Simulation summary

When ZrTaVO7 in P21/m is calculated with r2SCAN+rVV10, the volume is 15 Å3/atom.

We ran r2SCAN+U on CaYNiF7 in Pnma and found that its volume is 13 Å3/atom.